First-principles data

GST-124, two-dimensional (2D) nanosheet, uniaxial strain of +4% parallel to the shortest primitive vector, no Poisson relaxation by PBE => average nearest-neighbor distance ⟨dNN⟩ 2.984 Å, vertical distance between the top and bottom atoms 10.94 Å, min. Ge–1NN distance 2.827 Å, d_max from Ge to its first coordination shell 2.876 Å